DFT results

| Crystal | Space group | System | Functional | Remark | Result |
|---|---|---|---|---|---|
| wurtzite AlN | - | Ge atom occupying a N lattice site (Ge(N)), ground-state configuration in each charge state | HSE06 hybrid DFT | not checked against measurements | lowest principal value of the elastic dipole (positive if it expands the crystal) (charge +1, Fermi level at the valence band top) 17.7 eV; middle principal value of the elastic dipole (positive if it expands the crystal) (charge +1, Fermi level at the valence band top) 23.4 eV; highest principal value of the elastic dipole (positive if it expands the crystal) (charge +1, Fermi level at the valence band top) 26.2 eV |
| baddeleyite-type HfO2 | - | Bi atom occupying a Hf lattice site (Bi(Hf)), ground-state configuration in each charge state | r2SCAN meta-GGA | not checked against measurements | lowest principal value of the elastic dipole (positive if it expands the crystal) (charge +1, Fermi level at the valence band top) 0.9 eV; middle principal value of the elastic dipole (positive if it expands the crystal) (charge +1, Fermi level at the valence band top) 6.1 eV; highest principal value of the elastic dipole (positive if it expands the crystal) (charge +1, Fermi level at the valence band top) 7.0 eV |
| diamond cubic Si | Fd-3m | Ga on Si's site next to interstitial F, in its lowest form at each charge | DD-r²SCAN | - | lowest principal value of the elastic dipole (positive if it expands the crystal) (charge 0) 6.1 eV; middle principal value of the elastic dipole (positive if it expands the crystal) (charge 0) 6.5 eV; highest principal value of the elastic dipole (positive if it expands the crystal) (charge 0) 17.7 eV |
| β-Si3N4 | P63/m | Ti on Si's site, in its lowest form at each charge | DD-r²SCAN | the supercell may bias an open shell's anisotropy; not checked against measurements | lowest principal value of the elastic dipole (positive if it expands the crystal) (charge -2, Fermi level at the valence band top) 10.0 eV; middle principal value of the elastic dipole (positive if it expands the crystal) (charge -2, Fermi level at the valence band top) 24.6 eV; highest principal value of the elastic dipole (positive if it expands the crystal) (charge -2, Fermi level at the valence band top) 26.7 eV |